## CdHgBi2As2 (Pm)
PET-OMat-S (machine-learned potential) results
volume: 29 Å³ per atom

## Sr2H4SeS3 (Cm)
r2SCAN+D3(BJ) results
mean distance from S to its nearest neighbour: 1.342 Å
mean distance from Se to its nearest neighbour: 1.459 Å

## HgZn4Se2Te3 (R3m)
PET-MAD-S 1.6+D3(BJ) (machine-learned potential) results
formation energy: -0.6 eV per atom

## kesterite-type Cu2ZnSnSe4, -2% biaxial strain in the (001) plane
r2SCAN results
energy relative to the unstrained cell: 4.407 meV/atom
mean in-plane stress, positive in tension: -1.565 GPa

## HfZrNb2Si2 (I4mm)
HSE06 results
density of states within about 0.2 eV of the Fermi level: 0.362 states/eV per atom

## BaMnNiSbAs (C2221)
SevenNet-l3i5 (machine-learned potential) results
volume: 23 Å³ per atom

## Mo2GaC (R3m)
PBEsol results
volume: 13 Å³ per atom

## InAlSb2 (P4/mmm)
BEEF-vdW results
formation energy: 0.2 eV per atom

## PdNi2Al (P4/mmm)
WC results
magnetic moment: 0.2 μB per atom

## Mg2Zn2STe3 (Pmm2)
PBEsol results
hole mass (harmonic mean over directions): 0.478 m_e
shear modulus (Hill average): 17.58 GPa
Young's modulus (Hill average): 46.82 GPa
highest zone-centre vibration of the computed cell: 335.9 cm⁻¹
energy of mixing from Mg4STe3 and Zn4STe3 in the Pmm2 structure: 19.06 meV/atom
Poisson's ratio (Hill average): 0.332

## ZrOsSi (P-62m), on the lattice of ZrOsGe
HSE06 results
density of states within about 0.2 eV of the Fermi level: 0.389 states/eV per atom

## CsNaCl2 (P4/nmm)
HSE06 results
volume: 34 Å³ per atom

## Ga3AlAs2Sb2 (P3m1)
HSE06 results
volume: 26 Å³ per atom

## Mo2P3 (P-6m2)
LAK results
volume: 16 Å³ per atom

## T′-La2CuO4 (I4/mmm), +2% biaxial strain in the (001) plane, other dimensions held
vdW-DF3-opt1 results
theoretical band gap: 0.0 eV

## MgHg6Se5Te2 (R3m)
HSE06 results
volume: 31 Å³ per atom